Simulation summary

## LuIr3B2 [P6/mmm, #191]
HSE06 results
calculated band gap: 0.0 eV

## MnNiGa [I4mm, #107]
PBEsol+DMFT results
calculated band gap: 0.0 eV

## lithium zirconium chloride [R-3, #148]
HSE06+D3 results
calculated band gap: 5.0 eV

## 2H-NbS2 [P63/mmc], +2% uniaxial strain along [11-20]
r2SCAN+D3(BJ) results
calculated band gap: 0.0 eV
experimental value: unstrained NbS2 (2H, P63/mmc): band gap = 0 eV (a metal, no gap)

## HfV2C2N [P3m1, #156]
TPSS results
calculated band gap: 0.0 eV

## CsKAg2O4 [C2], -3% biaxial strain in the (001) plane
B3PW91 results
calculated band gap: 3.1 eV

## Ni8SnGe [C2/m], on the lattice of Pd8SnGe
HSE06 results
calculated band gap: 0.0 eV

## Au2CaGeSe2Te2 [C2, #5], using the Au2CaSiSe2Te2 cell parameters
HSE06 results
calculated band gap: 0.2 eV

## Zr2TeSe3Cl4 [Cm, #8]
HSE06+D3(BJ) results
calculated band gap: 1.6 eV

## LiAu [P4/mmm], 3 + 3 superlattice
AM05 results
calculated band gap: 0.0 eV

## paratellurite (tellurium dioxide), uniaxial strain ε = +1.2% along [100]
TASK results
calculated band gap: 4.1 eV
experimental value: unstrained TeO2 (P41212): optical gap = 3.5 eV

## bismuth oxyselenide [I4/mmm, #139], +2% equibiaxial strain in (100)
HISS results
calculated band gap: 1.3 eV

## In4Al2N3Sb3 [P3m1, #156]
HSE06 results
calculated band gap: 0.0 eV

## Na3H2At [I4/mmm, #139], +2% equibiaxial strain in (001)
MS-PBEl results
calculated band gap: 3.7 eV

## Mg2Sn2P3As [C2, #5], +2.25% (001) biaxial strain, out-of-plane dimension fixed
HISS results
calculated band gap: 2.1 eV

## Rb2H2S [C2/c, #15]
HSE06 results
calculated band gap: 4.3 eV

## zinc-blende tin carbide
PBEsol results
calculated band gap: 0.8 eV

## WAl [Pmma, #51], using the WIr cell parameters
HSE06 results
calculated band gap: 0.0 eV

## Ga4AlBN6 [R3, #146]
HSE06 results
calculated band gap: 4.1 eV

## FePtNi2 [F222]
TASK results
calculated band gap: 0.0 eV

## GaAlInB2N5 [Cm], -1.6% biaxial strain in the (001) plane
GW (G0W0@r2SCAN) results
calculated band gap: 3.3 eV

## YGaF6 [Fm-3m]
LDA results
calculated band gap: 6.5 eV

## Mg2PAs3 [Cmc21, #36]
HSE06 results
calculated band gap: 1.3 eV

## TiAl2Si [I-4m2, #119], using the ZrAl2Si cell parameters
HSE06 results
calculated band gap: 0.0 eV

## Zn3SSe2 [I-4m2, #119], +1.6% equibiaxial strain in (001)
HSE06 results
calculated band gap: 2.6 eV

## Sn3SiO8 [C2/m]
HSE06 results
calculated band gap: 3.2 eV

## MgCdHg2Te4 [P3m1, #156]
HSE06 results
calculated band gap: 0.8 eV

## YFI2 [P63/mmc, #194]
r2SCAN+D3(BJ) results
calculated band gap: 3.0 eV

## CaCu2Al [P63/mmc, #194], using the BaCu2Al cell parameters
PBEsol results
calculated band gap: 0.0 eV

## BiSbTe3 [Cm, #8]
HISS results
calculated band gap: 0.6 eV

## Rb2Li2SeTe [P4mm, #99], using the K2Li2SeTe cell parameters
DD-r2SCANH results
calculated band gap: 4.3 eV

## Cu4AlGaS6 [Cm], +2.4% biaxial strain in the (001) plane, other dimensions held
HSE06 results
calculated band gap: 0.0 eV